Compound & Symmetry & System & Functional & Remark & Result \\
\hline
Ti$_8$C$_4$NO$_3$ & No. 166 & - & DFT-PBEsol & - & density of states within about 0.4 eV of the Fermi level 0.373 states/eV per atom; shear modulus (Hill average) 167.6 GPa; Young's modulus (Hill average) 412.2 GPa; elastic constant C11 477.8 GPa; elastic constant C12 142.0 GPa; elastic constant C13 149.5 GPa \\
BaMoSbO$_6$ & No. 149 & (11-20) facet, 5.4 Å thick film & DFT-r2SCAN & doubtful & density of states within about 0.2 eV of the Fermi level 0.077 states/eV per atom \\
Mn$_4$Co$_3$Ni & No. 123 & (110) facet, 10.0 Å thick film & DFT-PBEsol & - & surface energy 2.62 J/m² \\
Ti$_3$Nb$_2$C$_4$ & No. 12 & - & DFT-PBEsol & - & volume 11.4 Å³ per atom \\
HfTaAg & P4/nmm & (110) surface, 14.4 Å film & DFT-HSE06 & doubtful: it includes the strain energy of another functional's geometry & surface energy 1.90 J/m² \\
MoOCl3 & C2 & neutral O vacancy, 30-atom cell & SCAN0 & doubtful & calculated widest gap near the Fermi level 2.191 eV \\
Al$_5$Ga$_3$P$_2$Sb$_6$ & No. 6 & - & PET-OMat-S (machine-learned potential) & - & bulk modulus 52 GPa \\
Ag$_5$Cu & No. 123 & neutral missing Ag atom (site 3 of 3), in the copper-rich limit, using a cell of 24 atoms & PET-OMat-S (machine-learned potential) & - & formation energy 0.86 eV \\